Calculated properties

With rev-vdW-DF2//r²SCAN+rVV10, we obtain for the reaction SnH3* + H* → SnH2* + H2(g) (elimination from an adsorbed fragment; the group's H leaves with the other site's H) at the two atoms of one dimer (Ge-SnH3 and Ge-H) on otherwise H-covered Ge(001) with a (2×1) reconstruction (surface cell area 2.56 nm²) (remark: not checked against measurements) an activation energy of 1.27 eV.
Calculations on the Pd interstitial in wurtzite beryllium oxide in No. 186 with DD-RSH-CAM yield a minimum Pd–Be interatomic distance in charge state -4 of 1.97 Å.
With r2SCAN, we obtain for Al at the Si position adjacent to an O vacancy defect in zircon-type ZrSiO4 (lowest-energy configuration for each charge state) (remark: not checked against measurements) a lowest of the three principal elastic dipole components, charge +1, Fermi level pinned to the VBM (positive = lattice dilation) of -2.2 eV, a middle of the three eigenvalues of the elastic dipole P, charge state q = +1, Fermi level pinned at the VBM, P > 0 for expansion of 3.0 eV and an elastic dipole tensor, max. principal value (q = +1, EF at VBM, > 0 for expansion) of 13.6 eV.
With HSE06 on r²SCAN geometries, we obtain for the 24 Ga atoms in amorphous In-Ga-Zn oxide (In:Ga:Zn = 3:2:1) (defect-free, quenched sample 7) (remark: such values missed their lab check; a learned potential made the glass) a mean absolute ⁷¹Ga quadrupolar coupling constant C_Q over all sites of 16.6 MHz, an average absolute ⁷¹Ga NQCC (C_Q) across the 14 sites bonded to 4 O atoms of 17.2 MHz and an average absolute ⁷¹Ga NQCC (C_Q) across the 10 sites bonded to 5 O atoms of 15.8 MHz.
With r2SCAN, we obtain for an O atom (bonded to 2 In and 2 Zn; 3.44 Å from the defect) at an O vacancy with one H 4.1 Å away (charge -1; as H on metal; the missing O was bonded to 2 In and 2 Zn; the metals nearest to the vacant site are Zn at 1.6 Å, In at 1.8 Å, In at 2.5 Å, In at 3.1 Å and Zn at 3.3 Å) in amorphous In-Zn oxide (In:Zn = 1:1) (remark: such values missed their lab check; a learned potential made the glass; metals trap two of the electrons, and in HSE06 such forms are almost never as stable as charge +1; the sign means little, as η is near 1) a ¹⁷O quadrupole coupling C_Q (eQV_zz/h) of 2.80 MHz and an electric-field-gradient (EFG) asymmetry η of 0.95.
With PBEsol on r²SCAN+rVV10 geometries, we obtain for a free-standing (-111) film of 6 cation layers cut from monoclinic (P21/c) ZrO2 (bare, doped with 1 Ta for Zr and 1 N for O per 44 Å² cell, dopants in the second cation layer) (remark: the same calculation in r2SCAN+rVV10 missed its lab check) a dopant segregation energy referenced to the mid-film site, negative when segregation is favored of -0.204 eV per Ta.
Calculations on gaseous ScCl3(NCMe) (name: (acetonitrile)trichloroscandium) with G0W0@ωB97X-D3(BJ)//ωB97X-D3(BJ) (remark: not checked against measurements) yield a vertical ionization energy from occupied level 1 (counted from the HOMO, degenerate levels as one) of 10.8 eV, a vertical ionization energy from occupied level 2 (counted from the HOMO, degenerate levels as one) of 11.2 eV, a vertical ionization energy from occupied level 3 (counted from the HOMO, degenerate levels as one) of 11.5 eV, a vertical ionization energy from occupied level 4 (counted from the HOMO, degenerate levels as one) of 11.9 eV, a vertical ionization energy from occupied level 5 (counted from the HOMO, degenerate levels as one) of 12.4 eV and a vertical ionization energy from occupied level 6 (counted from the HOMO, degenerate levels as one) of 14.8 eV.
Calculations on Ti at the Hf position adjacent to Y at the Hf position in hafnon (hafnium silicate) (net charge -1 e) with r2SCAN yield an average Bader charge of 4 O atoms 3.4 Å from the defect center of -1.48 e, a Bader charge on a single O atom at 3.8 Å from the defect centre of -1.45 e and a Bader charge on a single O atom at 4.0 Å from the defect centre of -1.50 e.
Calculations on the gas-phase dissociative ionization e⁻ + LaCl3(py) → LaCl2(py) + Cl⁺ + 2 e⁻ (py: pyridine) with PBE0-D3(BJ)//ωB97X-D3(BJ) (remark: not checked against measurements) yield a thermochemical onset at 0 K of 17.98 eV.
Calculations on an In atom (bonded to 6 O at 2.04 to 2.40 Å) in a-InGaZnO (In:Ga:Zn = 2:3:1) (defect-free, melt-quenched sample 3) with HSE06 on r²SCAN geometries (remark: such values missed their lab check, which had only other elements; a learned potential made the glass) yield a ¹¹⁵In nuclear quadrupole coupling constant (C_Q) of 240 MHz.
With LDA, we obtain for a bilayer of GaSe-type Ga2SSe (S-Ga-Ga-Se from the bottom) on GaSe in AbbA BaaB stacking (stacking order: bottom → top, anions: uppercase, in-plane lattices: strained to match) (remark: not checked against measurements) a calculated Eg of 1.62 eV.
With PBEsol, we obtain for randomly placed F atoms on Rh sites in Rh in Fm-3m (5.8 per 100 lattice sites) (remark: many defects may have changed form on relaxing) a typical F–F nearest-neighbor distance of 2.55 Å, a typical separation of F from its nearest Rh neighbour of 2.21 Å and a typical Rh–Rh nearest-neighbor distance of 2.63 Å.